formula; space group; functional; stabilisation energy of the lowest-energy order found (collinear or non-collinear) with respect to the candidate's own magnetic order [meV per magnetic atom]; stabilisation energy of non-collinear magnetic order at fixed crystal structure [meV per magnetic atom]; angle between the nearest non-collinear spins [degrees]; stabilisation energy of non-collinear magnetic order with respect to the lowest-energy collinear order [meV per magnetic atom]; stabilisation energy of non-coplanar magnetic order with respect to the lowest-energy planar or collinear order [meV per magnetic atom]; ΔE = E(FM) − E(lowest order, noncollinear included) [meV per magnetic atom]
LaCu3AlTc3O12; P2/c, No. 13; r2SCAN+U; 0.5; 0.0; 160; 0.5; 0.0; 175